KMg₂Al₃Si₂O₁₀F₂ (space group C2, #5)
functional: r²SCAN
net spin moment: 0.00 μB/atom

Ta₂S₉ (space group P1̄, #2)
functional: r²SCAN+rVV10
r2SCAN phonon thermal conductivity in the a direction at 300 K from Boltzmann transport theory: 2.89 W/(m·K)
component of the lattice thermal conductivity tensor along b at 300 K (DFT-r2SCAN, BTE): 2.56 W/(m·K)
phonon thermal conductivity along the c axis at 300 K from r2SCAN Boltzmann transport calculations: 2.53 W/(m·K)
MFP below which phonons contribute 50% of κ_lat at 300 K (r²SCAN, BTE): 33.2 nm
direction-averaged phonon thermal conductivity of the isotopically pure crystal at 300 K from the Boltzmann transport equation with r2SCAN: 3.02 W/(m·K)
four-phonon scattering rate of heat-carrying phonons normalized to their total rate at 300 K (Boltzmann equation, r2SCAN functional): 11.3 %

Y2SiCl2 (space group R-3m)
functional: HSE06
computed bandgap: 0.36 eV

Hg₂SnSiP₄ (space group I4̄, #82)
functional: r²SCANh, of the electrons alone, at long wavelengths
optical anisotropy Δn: 0.042
index of refraction: 3.441